Computed values

According to HSE12s, rhombohedral Ag2AlSc4Tl [R-3m] has a calculated band gap of 0.0 eV.

At the hybrid DFT (HSE06) level, trigonal PbTa2O6 (lead metatantalate) [P-31m] shows a calculated band gap of 3.9 eV.